Simulation summary

Crystal; Case; Functional; Remark; C_Q(¹¹⁵In) [MHz]
non-crystalline In₂O₃; In atom (bonded to 6 O at 2.10 to 2.30 Å), no defects, quench #5; LAK on r²SCAN geometries; "such values missed their lab check, which had only other elements; a learned potential made the glass"; 241